Crystal & System & Functional & Length of the C-Si bond before it breaks [Å] \\
\hline
otherwise H-covered diamond(001)-2×1 & reaction SiH3* → SiH3(g) (desorption of a radical) at a surface C atom, a neighbouring C bears H, 1.01 nm² cell & r2SCAN+rVV10 & 1.91 \\